DFT (r2SCAN) run on β-Zn2P2O7 (C2/m) finished: heat of formation = -2.18 eV/atom [experiment: Zn2P2O7 (C2/c): formation enthalpy -600 kcal/mol, or -2.365 eV/atom (single crystal, 298.15 K)]
DFT (r2SCAN) run on Ta4GeC2 (Cmcm) finished: crystal density = 14.20 g/cm3, decomposition energy (negative if stable) = 61 meV atom⁻¹, cohesive energy per atom = 7.83 eV/atom, N(E_F) = 0.34 per eV per atom
DFT (r2SCAN) run on Co21Ge2B6 (Fm-3m, cubic) finished: G = 89 GPa, elastic modulus = 236 GPa
hybrid DFT (HSE06) run on K2GeSe3 (P-1, triclinic) finished: calculated minimum direct band gap = 2.80 eV, calculated SOC-corrected band gap = 2.67 eV
Boltzmann equation in the hybrid HSE06 run on Ti2VO5 (C2/c), temperature: 300 finished: average phonon linewidth-to-frequency ratio at room temperature from the Boltzmann transport equation with HSE06 = 2.15 %, κ_C/(κ_P + κ_C) at room temperature (phonon BTE, HSE06) = 7.08 %
an index that was given by hand run on rocksalt nickel oxide, gap: HSE06, wavelength: 193, period: 100, width: 30, height: 150 (remark: with an index that was given by hand) finished: extinction ratio of the wire-grid polariser at a wavelength of 193 nm = 31.1 dB, optical transmission through the wire-grid polarizer (WGP) at 193 nm = 30 %, index of refraction of the film at 193 nm = 2.03, extinction coefficient κ of the film at a wavelength of 193 nm = 1.06
DFT (r2SCAN) run on Ga3AlN4 (Pm) finished: electron effective mass = 0.23 m_0
HSEsol run on Sr2CuO2Cl (R-3m, rhombohedral) finished: calculated minimum direct band gap = 4.25 eV, crystal density = 4.11 g/cm3, decomposition energy (negative if stable) = -13 meV atom⁻¹